DFT results

| Compound | System | Theory | Remark | Hf 4f core-level shift relative to the free HfF4 molecule (solid BE from EF, molecular BE from E_vac) [eV] |
|---|---|---|---|---|
| m-HfO2(010) clad between Pt(111) electrode layers | Hf atom (bonded to 5 O at 1.98 to 2.24 Å and 2 Pt at 3.03 to 3.06 Å; 3.6 Å from the defect's centre; 3.0 Å into the monoclinic HfO2(010) from the electrode's outer plane) at C on O's site (1.3 Å outside the electrode's outer plane) in a stack | PBEsol ΔSCF on r2SCAN geometries | atoms' shifts narrowly missed their lab check; one small model of the interface; atoms move off their sites; the oxide's binding energies are probably too high | -8.97 |
| Mo(110)/m-HfO2(010)/Mo(110) MIM structure with 5.6 added oxygen atoms per nm² | Hf atom (bonded to 1 H at 1.98 Å and 6 O at 2.06 to 2.29 Å; bonded to the added H; 2.7 Å into the monoclinic HfO2(010) from the electrode's outer plane) at interstitial H (1.6 Å into the monoclinic HfO2(010) from the electrode's outer plane) in a stack | r2SCAN ΔSCF | atoms' shifts narrowly missed their lab check; one small model of the interface; the oxide's binding energies are probably too high | -9.09 |